DFT results

Calculations on substitutional lead on the silver site in AgCuAl₃ (space group P3m1, #156) (1 out of 6) with r²SCAN yield an electronic DOS in a window of about ±0.4 eV centered on the Fermi energy of 0.270 states/eV per atom.

Calculations on gold at a substitutional site in magnesium metal (Mg) (space group Fm3̄m, #225) (1 out of 27) with rSCAN yield an electronic DOS in a window of about ±0.4 eV centered on the Fermi energy of 0.436 states/eV per atom.